thermal ALD of Cu on Cu(111) from [Cu(Me-amd)]2, then N2O, doses: 10 Pa for 2 s then 100 Pa for 10 s, with 5 s purges, Me-amd: N,N'-dimethylacetamidinate
functional: a mean-field microkinetic model on rev-vdW-DF2 (worse than guessing on published processes)
remark: this model missed its lab check; the precursor already loosens a ligand as it lands; the model has no sink for the precursor's carbon, so any that stays limits growth; saturation is unsure, as dense layers rebuild the surface; no growth of Cu, with solid C favoured; that may be false, as this functional puts deposition too far uphill
net Cu GPC at 100 °C: 0.040 atoms/nm²

thermal ALD of CuAl2 on Al-terminated θ-CuAl2(001) from [Cu(iPr-amd)]2, then Al(CH3)2Cl, then H2, doses: 10 Pa for 2 s then 100 Pa for 10 s then 100 Pa for 10 s, with 5 s purges, iPr-amd: N,N'-diisopropylacetamidinate
functional: a mean-field microkinetic model on RPBE//rev-vdW-DF2 (worse than guessing on published processes)
remark: this model missed its lab check; the precursor already loosens a ligand as it lands; the model has no sink for the precursor's carbon, so any that stays limits growth; saturation is unsure, as dense layers rebuild the surface; the cycles deposit an excess of the co-reactant's metal, with solid AlN favoured; the co-reactant alone keeps depositing its own metal
net Cu GPC at 400 °C: 0.012 atoms/nm²